According to rev-vdW-DF2, the reaction CH* + O* → OH* + C* on Ru(10-11) (remark: not checked against measurements) has a ΔE_rxn (species adsorbed separately) of 0.47 eV.
According to rev-vdW-DF2, the decomposition of surface-bound Al(N(CH3)2) to an adsorbed aluminum atom and adsorbed N(CH3)2 on the molybdenum (321) surface (remark: this method puts whole depositions too far uphill) has a ΔE_rxn (species adsorbed separately) of -0.47 eV.